## partially Br-exchanged AlN(101̄0) (1.1 OH per nm² replaced by Br), originally with one OH on each top Al and one H on each top N, reaction OH(surface) + HBr(g) → Br(surface) + H2O(g), 0.93 nm² cell
HSE06//r²SCAN+rVV10 results
remark: not checked against measurements; the starting surface has a lower form
ΔE_r averaged over coverage from 0 to this value: -0.15 eV

## initially bare tetragonal SrTiO3(001), SrO-ended, after replacing 7.4 O per nm² by S, reaction O(surface) + H2S(g) → S(surface) + H2O(g), 1.21 nm² cell
(RPA+rSE)@PBEsol//r²SCAN+rVV10 results
remark: not checked against measurements; a rebuilt layer, which a real surface needn't reach; rSE may overbind here
ΔE_r averaged over coverage from 0 to this value: -0.12 eV